rev-vdW-DF2 predicts that an ordered monolayer of the phosphonic acid C11H25O4P (R-PO(OH)2 → RPO3H* + ½ H2, R = 11-hydroxyundecyl) on pristine (111) facet of Al (surface density 4.15 molecules per nm², 2 in each cell) (remark: not checked against measurements) has a WF of the uncoated surface of 4.23 eV.